MoReSe4 (Pmmn) by rVV10 → cell volume per atom 21.2 Å³/atom
Rh2In2Sn (P-3m1), (10-10) surface, 7.7 Å thick film by r2SCAN+SOC → WF 4.49 eV
K2MgGeSe4 (I-42m), (100) surface, 11.9 Å thick film by r²SCAN → VBM depth below vacuum 6.04 eV
PtFeO2, (11-20) thin film, thickness ≈ 8 Å, indices referred to the ordered cell, Ni substituted for the outermost Fe by r²SCAN → largest single-site spin moment (m_max) 3.790 μB
Ti2NbRh3 (P4/mmm), (110) surface, 4.1 Å film by r2SCAN+SOC → theoretical energy gap 0.00 eV
Rh3AuZn4 (Pmmm) by HISS → average DOS within approximately ±0.4 eV of the Fermi level 0.220 states/eV per atom
InGa3N2As2 (Pm), neutral Ga monovacancy (V_Ga) (site 1 of 3), 32-atom host supercell by r²SCAN (remark: doubtful: the result may have an error that comes from the set-up or the analysis) → mean outward displacement of first-shell atoms from the defect site 0.126 Å
Ti3TaNb, (110) thin film, thickness ≈ 10 Å, indices referred to the ordered cell, Hf substituted for the outermost Nb by HSE06 → WF 3.41 eV